Computed values

| Compound | Symmetry | Functional | Density ρ [g/cm3] | E_compound − E_competing phases [meV per atom] | Atomisation energy per atom [eV/atom] |
|---|---|---|---|---|---|
| KFeSe2 | C2/c | PBE | 3.73 | -43 | 3.50 |